Simulation summary

crystal  symmetry  system  functional  remark  result
rhombohedral InMn2GaO6  No. 146  neutral Ga-on-Mn antisite defect (Ga_Mn) (site 1 of 2), supercell size: 40 atoms  DFT-r2SCAN  -  net spin magnetization integrated over the cell 28 μ_B; largest on-site spin moment 4.095 μ_B
trigonal BaCa2P2  No. 164  neutral missing Ca atom (V_Ca), supercell size: 45 atoms  DFT-r2SCAN  -  net spin magnetization integrated over the cell 2 μ_B; largest on-site spin moment 0.391 μ_B
delafossite CuAlO2  No. 166  Co incorporated on the Cu sublattice (Co_Cu), site fraction 1/16  MS1  -  net spin magnetization integrated over the cell 2 μ_B; largest on-site spin moment 1.950 μ_B
monoclinic InAl3N4  No. 6  neutral missing N atom (V_N) (site 6 of 8), supercell size: 32 atoms  r2SCAN+D3(BJ)  doubtful: the moment doesn't fit the electron count, so bands are partly filled on this k-mesh  net spin magnetization integrated over the cell 0.704 μ_B; largest on-site spin moment 0.039 μ_B
tetragonal BaHfN2  No. 129  In incorporated on the Hf sublattice (In_Hf), site fraction 1/8  DFT-r2SCAN  doubtful: the moment doesn't fit the electron count, so bands are partly filled on this k-mesh  net spin magnetization integrated over the cell 0.704 μ_B; largest on-site spin moment 0.201 μ_B
YBiO2I2  -  Te incorporated on the I sublattice (Te_I) (next to 1 Bi, 4 I, 4 O and 4 Y) in a sheet, site fraction 1/8  HISS  doubtful  net spin magnetization integrated over the cell 1 μ_B; largest on-site spin moment 0.653 μ_B
KErS2  R-3m  Pb substituting for Er, 1 in 7  TASK  -  net spin magnetization integrated over the cell 19 μ_B; largest on-site spin moment 2.867 μ_B
CuBS2  I-42d  Co substituting for B, 1 in 10  DFT-r2SCAN  -  net spin magnetization integrated over the cell 2 μ_B; largest on-site spin moment 2.023 μ_B
monoclinic YSc5AlN7  No. 8  neutral missing Sc atom (V_Sc) (site 3 of 5), supercell size: 42 atoms  r2SCAN+D3(BJ)-ATM  doubtful: the moment doesn't fit the electron count, so bands are partly filled on this k-mesh  net spin magnetization integrated over the cell 1.31 μ_B; largest on-site spin moment 0.622 μ_B
FeZnO3  R-3  In substituting for Zn, 1 in 8  r2SCAN+rVV10  -  net spin magnetization integrated over the cell 33 μ_B
beta-Li3TaO4  C2/c  Ru substituting for Ta, 1 in 4  r2SCAN+D3(BJ)-ATM  -  net spin magnetization integrated over the cell 3 μ_B
rhombohedral SbSeCl  No. 166  Ge incorporated on the Sb sublattice (Ge_Sb), site fraction 1/8  mTASK  -  net spin magnetization integrated over the cell 0.996 μ_B; largest on-site spin moment 0.248 μ_B
tetragonal Pd2Ni  No. 139  neutral missing Ni atom (V_Ni), supercell size: 27 atoms  DFT-r2SCAN  doubtful  net spin magnetization integrated over the cell 13.96 μ_B
ceria (CeO2)  -  K incorporated on the Ce sublattice (K_Ce), site fraction 1/8  AK13  -  net spin magnetization integrated over the cell 3.002 μ_B; largest on-site spin moment 0.231 μ_B
cubic RbK2IrH6  No. 225  Sr incorporated on the Rb sublattice (Sr_Rb), site fraction 1/4  DFT (LDA)  doubtful  net spin magnetization integrated over the cell 0.407 μ_B; largest on-site spin moment 0.133 μ_B
Cs2As3  Fmmm  Pb substituting for As (site 2 of 2), 1 in 18  mTASK  -  net spin magnetization integrated over the cell 1.002 μ_B; largest on-site spin moment 0.204 μ_B
trigonal Sc3In3Al2N8  No. 156  Zn incorporated on the Al sublattice (Zn_Al) (site 2 of 2), site fraction 1/4  DFT-r2SCAN  -  net spin magnetization integrated over the cell 1 μ_B; largest on-site spin moment 0.215 μ_B
tetragonal VFe4Al3  No. 123  Sn incorporated on the Al sublattice (Sn_Al) (site 2 of 2), site fraction 1/12  DFT-PBEsol  doubtful  net spin magnetization integrated over the cell 4.754 μ_B
Cs2ThBr5I  I4mm  neutral I interstitial, 36-atom cell  DFT-r2SCAN  -  net spin magnetization integrated over the cell 1 μ_B; largest on-site spin moment 0.578 μ_B
BaCuP2O7  P-1  neutral O vacancy (site 2 of 7), 44-atom cell  r2SCAN+D3(BJ)  -  net spin magnetization integrated over the cell 4 μ_B; largest on-site spin moment 0.734 μ_B
orthorhombic SrCa2WN4  No. 31  neutral missing N atom (V_N) (site 1 of 3), supercell size: 32 atoms  DFT-r2SCAN  -  net spin magnetization integrated over the cell 1 μ_B; largest on-site spin moment 0.043 μ_B
tetragonal Y2BiO2  No. 139  Cr incorporated on the Bi sublattice (Cr_Bi), site fraction 1/5  r2SCAN+rVV10  -  net spin magnetization integrated over the cell 4.005 μ_B; largest on-site spin moment 4.544 μ_B
monoclinic InAl7N8  No. 8  neutral N self-interstitial (N_i), supercell size: 32 atoms  DFT (LDA)  -  net spin magnetization integrated over the cell 1 μ_B; largest on-site spin moment 0.676 μ_B
wurtzite InAs  P63mc  Ti substituting for In, 1 in 18  DFT-PBEsol  doubtful: the moment doesn't fit the electron count, so bands are partly filled on this k-mesh  net spin magnetization integrated over the cell 0.750 μ_B; largest on-site spin moment 0.566 μ_B